First-principles data

rev-vdW-DF2 run on the reaction CCCC* → CCC* + C* on Mo(321) (remark: not checked against measurements) finished: reaction energy (each species adsorbed separately) = -0.28 eV
r2SCAN+rVV10 run on bare Ru(0001), reaction IMe → C5H7N2* + H* (by C-H scission; IMe = 1,3-dimethylimidazol-2-ylidene), 1.01 nm² cell (remark: not checked against measurements) finished: reaction energy (from the separated reactants to the adsorbed products, with the surface annealed) = -3.33 eV
optB88-vdW//r2SCAN+rVV10 run on amorphous SiO2 with 4.1 OH per nm², carrying the product of O-H* + Ru(dmpd)2 → O-Ru(dmpd)* + Hdmpd, reaction Ru(dmpd)* + H2 → RuH* + Hdmpd, 1.45 nm² cell (remark: not checked against measurements; one patch of a glass that a learned potential made; the precursor's own reaction is doubtful; the slab has a lower form) finished: reaction energy (from the separated reactants to the adsorbed products) = -0.21 eV, reaction energy (from the separated reactants to the separated products) = 2.83 eV, desorption energy of the gaseous product = 3.05 eV
optB88-vdW//rev-vdW-DF2 run on CHCO* → CHC* + O* on W(110) (remark: not checked against measurements) finished: reaction energy (each species adsorbed separately) = -2.06 eV
RPBE//rev-vdW-DF2 run on reaction Zn(Me-amd)* → Zn* + Me-amd* on Ir(111), Me-amd: N,N'-dimethylacetamidinate (remark: this method puts whole depositions too far uphill) finished: reaction energy (each species adsorbed separately) = -0.46 eV
rev-vdW-DF2 run on *CH3C + *O → *CH2C + *OH on Rh(211) (remark: not checked against measurements) finished: reaction energy (each species adsorbed separately) = -0.16 eV
RPBE//rev-vdW-DF2 run on reaction Rh(Me-amd)(CO)2* + H* → Rh(CO)2* + HMe-amd* on Si-terminated MnP-type RhSi(011) (axes b < a < c), HMe-amd: N,N'-dimethylacetamidine, Me-amd: N,N'-dimethylacetamidinate (remark: this method puts whole depositions too far uphill) finished: reaction energy (each species adsorbed separately) = -0.90 eV